Calculated properties

* monoclinic Sc₂Mn₃ZnCd₃ (No. 8): r2SCAN (remark: doubtful) excess enthalpy over a mechanical mixture of Fmmm Sc₂Mn₃Zn₄ and Fmmm Sc₂Mn₃Cd₄ 181.5 meV atom⁻¹